Formula, Symmetry, Functional, Real part of the dielectric function at 633 nm, Imaginary part of the dielectric function at 633 nm
SrRhCuSb2, P4/nmm, DFT (r2SCAN), -3.1, 7.9